Computed values

delta′-NTi2; r2SCAN meta-GGA; reflectance at a wavelength of 450 nm: 53 %; reflectance at a wavelength of 550 nm: 54 %; reflectance at a wavelength of 633 nm: 54 %; reflectance at a wavelength of 650 nm: 55 %